zinc-blende ZnS in F-43m, +1.5% biaxial strain in the (001) plane / GGA-PBE / strain energy: 2.456 meV/atom / mean in-plane stress σ∥ (positive = tensile): 1.274 GPa
Ni2PCl in P-4m2, biaxial ε∥ = +1%, (001) plane / MACE-MPA-0 (machine-learned potential) / strain energy: 0.728 meV/atom / mean in-plane stress σ∥ (positive = tensile): 0.701 GPa
Mg5ZnO6 in P31m, biaxial ε∥ = +3%, (10-10) plane / rigid-ion Morse (force field) / strain energy: 9.144 meV/atom / mean in-plane stress σ∥ (positive = tensile): 4.376 GPa
Y2TaNbO8 in C2, biaxial ε∥ = +1.2%, (010) plane / SevenNet-l3i5 (machine-learned potential) / strain energy: 3.301 meV/atom / mean in-plane stress σ∥ (positive = tensile): 3.445 GPa